First-principles data

crystal, symmetry, functional, result
ScPt6Al, "P4/mmm, #123", r2SCAN meta-GGA, NN Pt–Al separation 2.74 angstrom; first-neighbor distance r(Pt–Pt) 2.74 angstrom; NN Sc–Pt separation 2.79 angstrom
Li3AlSiO5, Pna21, r2SCAN meta-GGA, NN Si–O separation 1.60 angstrom; NN Al–O separation 1.75 angstrom; NN Li–O separation 1.88 angstrom
Ti4CN3, "Pm-3m, #221", r2SCAN meta-GGA, NN Ti–C separation 2.13 angstrom; NN Ti–N separation 2.13 angstrom
C9H10N4O, "P-1, #2", r²SCAN+rVV10, NN H–N separation 1.01 angstrom; NN C–H separation 1.08 angstrom; NN C–N separation 1.17 angstrom; NN C–O separation 1.36 angstrom; first-neighbor distance r(C–C) 1.38 angstrom
BaCa4Cu2N4, "P4/ncc, #130", r2SCAN meta-GGA, NN Cu–N separation 1.85 angstrom; NN Ca–N separation 2.38 angstrom; NN Ba–N separation 2.90 angstrom
CaBi2O4, "R-3m, #166", r²SCAN+rVV10, NN Bi–O separation 2.00 angstrom; NN Ca–O separation 2.46 angstrom
Y2MgHf, "P4/mmm, #123", r2SCAN meta-GGA, NN Y–Hf separation 3.32 angstrom; NN Y–Mg separation 3.41 angstrom
Sn4Sb2AsSe, "Fmm2, #42", r²SCAN+rVV10, NN Sn–Se separation 2.77 angstrom; NN Sn–As separation 2.80 angstrom; NN Sn–Sb separation 2.97 angstrom
Li3YBi2Se6, "C2/m, #12", r2SCAN meta-GGA, NN Li–Se separation 2.79 angstrom; NN Y–Se separation 2.88 angstrom; NN Bi–Se separation 2.92 angstrom
BaLaGaO4, P21/m, r2SCAN meta-GGA, NN Ga–O separation 1.84 angstrom; NN La–O separation 2.41 angstrom; NN Ba–O separation 2.58 angstrom
ZnGa8Al2, C2/m, r2SCAN meta-GGA, first-neighbor distance r(Ga–Ga) 2.54 angstrom; NN Zn–Ga separation 2.59 angstrom; NN Ga–Al separation 2.70 angstrom
LaAu4Zn6, P-6m2, r2SCAN meta-GGA, NN Au–Zn separation 2.58 angstrom; NN La–Au separation 3.29 angstrom
Ce2SnO2, "I4/mmm, #139", r2SCAN meta-GGA, NN Ce–O separation 2.32 angstrom; NN Ce–Sn separation 3.57 angstrom
AgZn8Ga5, "I-4, #82", r2SCAN meta-GGA, first-neighbor distance r(Zn–Zn) 2.50 angstrom; NN Zn–Ga separation 2.52 angstrom; first-neighbor distance r(Ga–Ga) 2.67 angstrom; NN Ag–Zn separation 2.71 angstrom
LiSr2CeSe4, "P2/m, #10", r²SCAN+rVV10, NN Li–Se separation 2.93 angstrom; NN Ce–Se separation 2.94 angstrom; NN Sr–Se separation 3.08 angstrom
Na3Cu3Sb2, "R-3m, #166", r2SCAN meta-GGA, NN Cu–Sb separation 2.53 angstrom; NN Na–Sb separation 3.11 angstrom
HfBe, Cmcm, r2SCAN meta-GGA, first-neighbor distance r(Be–Be) 2.23 angstrom; NN Hf–Be separation 2.65 angstrom
Co5NiPt4, "Pmmm, #47", r2SCAN meta-GGA, first-neighbor distance r(Co–Co) 2.34 angstrom; NN Ni–Pt separation 2.52 angstrom; NN Co–Pt separation 2.63 angstrom
RbAlSiO4, "P63, #173", r2SCAN meta-GGA, NN Si–O separation 1.62 angstrom; NN Al–O separation 1.74 angstrom; NN Rb–O separation 3.04 angstrom
Ba5VN5, "C2/m, #12", r²SCAN+rVV10, NN V–N separation 1.81 angstrom; NN Ba–N separation 2.51 angstrom
SrAl4Te7, "Pmn21, #31", r²SCAN+rVV10, NN Al–Te separation 2.59 angstrom; NN Sr–Te separation 3.32 angstrom
Sc2TaNbC4, P2/m, r2SCAN meta-GGA, NN Ta–C separation 2.22 angstrom; NN Nb–C separation 2.23 angstrom; NN Sc–C separation 2.32 angstrom
Ba2YNpO6, "C2/m, #12", r2SCAN meta-GGA, NN Np–O separation 2.14 angstrom; NN Y–O separation 2.25 angstrom; NN Ba–O separation 2.71 angstrom
MgMo2O2(PO4)2, "P-1, #2", r²SCAN+U, NN P–O separation 1.52 angstrom; NN Mo–O separation 1.85 angstrom; NN Mg–O separation 2.05 angstrom
KAg2CuCl6, "P1, #1", r²SCAN+U+rVV10, NN Cu–Cl separation 2.24 angstrom; NN Ag–Cl separation 2.46 angstrom; NN K–Cl separation 3.03 angstrom
NiPS, P21/c, r2SCAN meta-GGA, NN P–S separation 2.13 angstrom; NN Ni–P separation 2.28 angstrom
LaY2Se4, "Cmcm, #63", r²SCAN+rVV10, NN Y–Se separation 2.79 angstrom; NN La–Se separation 3.00 angstrom
ScAuGa5, P4/mmm, r2SCAN meta-GGA, NN Au–Ga separation 2.63 angstrom; first-neighbor distance r(Ga–Ga) 2.86 angstrom; NN Sc–Ga separation 2.86 angstrom
Ni5RuGa6, Cmmm, r2SCAN meta-GGA, NN Ni–Ga separation 2.46 angstrom; NN Ru–Ga separation 2.54 angstrom
Y2PdZn2, "C2/m, #12", r2SCAN meta-GGA, first-neighbor distance r(Zn–Zn) 2.50 angstrom; NN Pd–Zn separation 2.57 angstrom; NN Y–Pd separation 2.92 angstrom; NN Y–Zn separation 2.93 angstrom
Pd8Se2S, C2/m, r2SCAN meta-GGA, NN Pd–Se separation 2.47 angstrom; NN Pd–S separation 2.49 angstrom
Ti2VPt, "P4/mmm, #123", r2SCAN meta-GGA, NN Ti–V separation 2.69 angstrom; NN Ti–Pt separation 2.73 angstrom